Within PBEsol on HSE06 geometries, Ge on La's site next to N on O's site in hexagonal La2O3 (P-3m1) (charge +3, spin 1/2, on the O site with 4 La at a mean 2.39 Å, about C1 symmetry, nucleus: N with 1 O at 1.35 Å, 1 Ge at 1.91 Å and 2 La at 2.71 to 2.86 Å, part of the defect and with the most spin) (remark: the sign means little, as η is near 1) is found to have a CQ(¹⁴N) of 3.92 MHz.
Within PBEsol ΔSCF on HSE06 geometries, a Si atom (bonded to 4 Si at 2.35 to 2.42 Å; 1.3 Å from the defect's centre; 0.5 Å into the Si0.75Ge0.25 from the interface) at an O vacancy (charge 0; 0.6 Å into the amorphous SiO2 from the interface) in a stack of SiO2 on (110)-oriented Si0.75Ge0.25 strained to match the silicon lattice (remark: atoms' shifts narrowly missed their lab check; one small model of the interface; the frozen core made Si's shifts 12% too large in test molecules) is found to have a ΔBE(Si 2p) vs. the interior average of defect-free Si0.75Ge0.25 of 0.01 eV, an initial-state term of the Si 2p XPS chemical shift, measured from the mean peak position within the Si0.75Ge0.25 layer of the defect-free model of -0.17 eV and a screening part of ΔBE(Si 2p) vs. avg. BE inside defect-free Si0.75Ge0.25 of 0.18 eV.
Within DFT-r2SCAN, O-vacancy defect near the interface between Al2SiO5 and GaN(0001) (0.8 Å into the amorphous Al2SiO5 from interface 1, the Ga face, (0001), of GaN against Al2SiO5, total charge 0, reaction: the O vacancy + H2 → 2 H on its cations) (remark: one path at one site in one model; the reactants have a lower arrangement; not checked against measurements) is found to have an energy barrier from the initial state to the transition state of 0.37 eV and an energy of the final state relative to the initial state of -0.81 eV.
Scandium at the gallium position next to a fluorine interstitial in GaN (gallium nitride) (net spin 0 μB at charge +1 and 1 μB at charge 0) was studied in DD-r2SCAN (remark: the same atoms are lower as another defect; one charge is never the lowest (negative U); one vibration describes it poorly; such values missed their lab check), where its accepting-mode phonon energy ħΩ for charge state +1, along the +1/0 configuration coordinate equals 26 meV and its accepting-mode phonon energy ħΩ for charge state 0, along the +1/0 configuration coordinate equals 35 meV.
Within DFT-PBEsol, the band of the antisymmetric N-H stretch of weakly hydrogen-bonded NH2 bonded to Si (one mode per cell) at the reacting site after the step N-H* + N-Hf(NH2)3* → (N)2Hf(NH2)2* + NH3 (earlier: HfCl4 binds at N-H and loses Cl as HCl, then NH3 replaces the grafted group's Cl with NH2, releasing HCl (three times)) on β-Si3N4(0001) covered with NH2 (6.0 nm⁻²) and NH (6.0 nm⁻²) (1.5 nm² cell) (remark: not checked against measurements; the product may have lower forms; rough, from few k-points) is found to have a total in-plane IR intensity per cell (both components added) of 54 km/mol.
The reaction PH3(g) → PH2* + H* (dissociative adsorption; PH2 goes to the Al atom and H to the N atom) at two bonded surface atoms (bare Al and bare N) on clean AlN(11-20) (1.07 nm² cell) was studied in r2SCAN+rVV10 (remark: not checked against measurements), where its ΔE_ads of the pre-reaction complex (negative when bound) equals -1.05 eV and its reaction energy relative to the separated reactants equals -1.37 eV.
Within ωB97M-V//ωB97X-D3(BJ), the gas-phase ligand exchange VOCl3 + SiH2Cl2 → VH(O)Cl2 + SiHCl3 is found to have an Eckart tunneling correction factor for the highest transition state at 100 °C of 1, an Eckart tunneling correction factor for the highest transition state at 200 °C of 1, an Eckart tunneling correction factor for the highest transition state at 300 °C of 1 and an Eckart tunneling correction factor for the highest transition state at 400 °C of 1.
A Ga atom (bonded to 6 O; 3.30 Å from the defect) at interstitial H (charge -1; as H on metal; nearest metals Ga at 1.6 Å, Ga at 1.6 Å, Ga at 2.5 Å, Ga at 3.1 Å and Ga at 3.3 Å) in amorphous indium gallium zinc oxide with an atomic ratio of In:Ga:Zn = 1:4:1 was studied in LAK on r2SCAN geometries (remark: such values missed their lab check; a learned potential made the glass; usually not the lowest form at this charge; includes a lasting rearrangement of the glass), where its ⁷¹Ga quadrupolar coupling constant C_Q equals -12.3 MHz.
substitutional Ag at the Ir site of the Σ5 (310)[001] symmetric tilt grain boundary in CsCl-type IrAl (one solute atom per 0.85 nm²) was studied in DFT-PBEsol (remark: not checked against measurements), where its change in Griffith work of interfacial separation per solute atom (Rice-Wang, negative if embrittling), solute kept at the site where cleavage finds it equals -0.84 eV.
the reaction Ir(CH2CHCHCH2)(Cp)* → Ir(cyclo[CCHCHCHCH])(CH2CHCHCH2)* + H* on Ir(100) was studied in harmonic transition-state theory on RPBE//rev-vdW-DF2 (remark: an adsorbate's ring lies on the surface, and has nearly left its metal), where its base-10 logarithm of the per-site reverse rate constant in s⁻¹ at 300 °C and unit coverages equals -19.0.
Within r2SCAN+rVV10, the etch step (*Ge)2(*SiH)Ge• + HBr(g) → (*Ge)2(*SiH)GeBr + H(g) (the dangling bond taking Br from HBr) on Si0.5Ge0.5(100)-2×1 with one H saturating the dangling bond of each dimer atom (1.22 nm² cell) (remark: one random arrangement of the alloy) is found to have an outward surface dipole change per cell from before to after the step, with any gas-phase product removed of -0.20 e Å.
Within LAK with a full core hole on r2SCAN geometries, an O atom (neighbours Ga at 1.82 Å (which has 4 O), Zn at 1.94 Å (4 O), In at 2.08 Å (5 O)) in amorphous indium gallium zinc oxide with an atomic ratio of In:Ga:Zn = 2:3:1 (defect-free, quenched sample 8, 1 eV broadening, energy scale calibrated to ZnO's measured peak) (remark: not checked against measurements; a learned potential made the glass) is found to have a cross section at the 1st of 4 maxima in the O K-edge NEXAFS spectrum of 0.90 Mb, an O K-edge XAS intensity at the top of peak 2 of 4 (as a cross section) of 0.87 Mb, an O K-edge XANES peak cross-section (peak 3 of 4) of 0.60 Mb and an O K-edge XAS peak cross-section (peak 4 of 4) of 0.43 Mb.
Within DFT-r2SCAN, substitutional Se on the Si site at a perfect 60° dislocation in cubic Si (silicon) (Fd-3m) (Burgers vector 1/2⟨110⟩, line along ⟨110⟩, glide plane (111), core structure: glide set, with a 5/7 ring and its core atoms paired along the line, one defect per 15.4 Å of line) is found to have a dNN(Se), bulk, q = +1 of 2.54 Å, a Löwdin partial charge of Se in the bulk for the +1 charge state of 0.04 e and a m_Hirshfeld(Se) in the bulk, q = +1 of 0.05 μB.
Within r2SCAN ΔSCF on r2SCAN+rVV10 geometries, a Hf atom (bonded to 4 N, and to Cu of the surface) of intact adsorbed Hf(NEtMe)4 on clean Cu(111) (coverage 0.67 per nm²) (remark: not checked against measurements; less sure for a transition metal in a compound) is found to have a core-level Hf 4f7/2 binding-energy shift (relative to Hf bonded to 4 N in gaseous Hf(NEtMe)4, after adding the adsorbate-free surface's work function) of 0.32 eV, an initial-state part of the Hf 4f7/2 shift (relative to Hf bonded to 4 N in gaseous Hf(NEtMe)4, after adding the adsorbate-free surface's work function) of 2.14 eV and a final-state (screening) part of the Hf 4f7/2 shift (relative to Hf bonded to 4 N in gaseous Hf(NEtMe)4, after adding the adsorbate-free surface's work function) of -1.82 eV.
An O atom (neighbours Ga at 1.86 Å (which has 4 O), Zn at 1.99 Å (4 O), Zn at 1.99 Å (2 O), Zn at 2.14 Å (5 O); 3.02 Å from the defect) at an O vacancy holding one H (charge 0; as H on metal; the missing O was bonded to 2 Ga and 1 Zn; nearest metals Ga at 1.7 Å, Zn at 2.0 Å, Ga at 2.9 Å, Zn at 3.0 Å and Zn at 3.3 Å) in amorphous oxide of Ga and Zn in the atomic ratio 1:5 was studied in HSE06 on r2SCAN geometries (remark: a learned potential made the glass; it may ionize in a larger cell; this form is never the stable one in HSE06), where its local s spin magnetization inside the PAW sphere equals 0.008 electrons and its l = 1 projected spin population in the atom's PAW augmentation sphere equals 0.030 electrons.
Scandium at the tin position in rutile tin dioxide (P42/mnm) (charge 0, spin 1/2, about Cs symmetry, nucleus: Sn with 6 O at 2.06 to 2.08 Å, 4.8 Å from the atom with the most spin, mean of 2 alike) was studied in PBEsol on HSE06 geometries, where its net spin within the atom's Voronoi cell equals -0.001 electrons.
Within r2SCAN+rVV10, the reaction Ga-O + NH3 → Ga-NH2 + H-O of one molecule with one Ga-O bond in vitreous Ga2O3 (at one 1.79 Å bond picked for a low transition state and for a low product, with the attacked Ga bonded to 4 O, and the leaving O to 2 Ga at an angle of 103° to the bond) (remark: a learned potential made the glass; other bonds change too; includes a lasting rearrangement of the glass) is found to have a zero-point contribution to the precursor-state energy (referenced to the gas-phase molecule and pristine glass) of 0.13 eV.
Within r2SCAN on PBEsol geometries, Ti36Si54O10 in amorphous form (melt-quenched) (remark: not fully relaxed; a learned potential made the glass) is found to have a density of states at the Fermi level of 0.47 states/(eV atom).
Carbon at the oxygen position next to magnesium at the hafnium position in ordered Hf0.5Zr0.5O2 (Pc) (polar orthorhombic phase, Hf and Zr in alternate (001) planes, charge -1, spin 1/2, on the O site with 2 Hf and 1 Zr at a mean 2.11 Å, about C1 symmetry, nucleus: Zr with 7 O at 2.02 to 2.28 Å and 1 C at 2.54 Å, 2.54 Å from the atom with the most spin) was studied in DFT-HSE06, where its quadrupole interaction constant eQV_zz/h for zirconium-91 equals 23.0 MHz, its quadrupolar asymmetry parameter ηQ equals 0.56, its net spin within the atom's Voronoi cell equals 0.020 electrons and its integrated d spin density inside the atomic PAW sphere equals 0.013 electrons.
Within DFT-r2SCAN, an additional C atom in a-Ti35Al15N50 (in one cell, at the highest saddle of the easiest endless path, with nearby atoms N 1.41, N 1.41, Ti 2.08, Ti 2.24, Ti 2.51 Å away, without zero-point energy) (remark: not checked against measurements; the glass itself settled at a saddle, which makes this unsure; a most stable site has a host atom moved to another place, and a lower one may have been missed; for H in metallic glasses such barriers are mostly above the measured ones; a learned potential made the glass) is found to have an activation barrier for diffusion of 3.54 eV.
Within RPBE//rev-vdW-DF2, the reaction Ni(tmeda)Cl2* + Al(N(CH3)2)2* → Ni(tmeda)Cl* + Al(N(CH3)2)2Cl* on Al-terminated NiAl(100) (tmeda: tetramethylethylenediamine) (remark: this method puts whole depositions too far uphill) is found to have a surface reaction energy ΔE, each adsorbate in its own cell of -0.53 eV.
Within PBEsol on r2SCAN geometries, a palladium interstitial in cubic NiSi2 (nickel disilicide) (Fm-3m) (remark: not checked against measurements; it pushes an atom of Ni off its site) is found to have a solution energy of Pd relative to bulk Pd of 1.30 eV.
Al on Si's site next to B on Si's site in Si2N2O (Cmc21) (in its lowest form at each charge) was studied in DFT-r2SCAN (remark: not checked against measurements), where its relaxation volume for q = +1, EF at the VBM equals -4.4 Å3 and its defect relaxation volume in charge state +1 at EF = E_CBM equals 6.2 Å3.
Within RPBE//r2SCAN+rVV10, the removal of one surface atom as GeI2(g) on clean p(2×2)-reconstructed Ge(100) surface with asymmetric (buckled) dimers after uptake of 12.5 I atoms/nm² (1.28 nm² cell) (remark: not checked against measurements; a lower structure may exist; a rebuilt layer, which a real surface needn't reach; an upper bound) is found to have an E_removal (easiest site found, any ligands from the surface) of -0.20 eV.